Compound & Symmetry & System & Functional & Remark & Surface energy γ [J/m2] \\
\hline
scandium niobate & #12 & (110) surface plane, 3.7 Å thin film & MACE-MPA-0 (machine-learned potential) & - & 0.59 \\
Nb₂ZrCN₂ & #164 & (10-10) surface plane, 8.2 Å thin film & r2SCAN meta-GGA & - & 2.37 \\
magnesium boron nitride & #176 & (0001) surface plane, 6.7 Å thin film & r2SCAN meta-GGA & - & 0.78 \\
Zr2Co2Sn & P4/mbm & (100) surface, 14.2 Å film & DFT-LDA & doubtful: it includes the strain energy of another functional's geometry & 2.02 \\